Calculations on a Pt cluster with 3 atoms on θ-TaN(0001), the next N sites being fully occupied by NH (lowest heaped or upright form) with DFT-PBEsol (remark: an idealized termination) yield a shortest Pt-Pt distance in the cluster of 2.42 Å, a minimum distance to surface N atoms of 2.10 Å, a Q_Bader of the cluster of -0.17 e, a net spin magnetization of the cluster by Hirshfeld partitioning of 0.0 Bohr magnetons and a metal–support adhesion energy of the whole cluster, with the free cluster held in its adsorbed shape (positive if bound) of 2.72 eV.